At the rev-vdW-DF2 level, RhSeI (P63mc) shows a crystal density of 7.00 g/cm^3 and a decomposition energy (negative if stable) of 58 meV per atom.
According to PBE, NaCu2CrCl6 (R-3) has a mean atomic volume of 22.7 Å^3/atom.